1. BaSr2CrF8 (P-1): r²SCAN+U E_f -3.80 eV/atom